formula  space group  functional  result
cubic PtPdNb6  Pm-3  r²SCAN+Gutzwiller  m*/m_band (Gutzwiller approximation) 1.04; Gutzwiller rms local moment √⟨m_z²⟩ at the most magnetic site 1.694 μB
hexagonal Al3IrTi2  P63/mmc  r²SCAN+Gutzwiller  m*/m_band (Gutzwiller approximation) 1.08; Sommerfeld coefficient γ per formula unit in the Gutzwiller approximation 22.0 mJ/(mol K²); Gutzwiller rms local moment √⟨m_z²⟩ at the most magnetic site 1.535 μB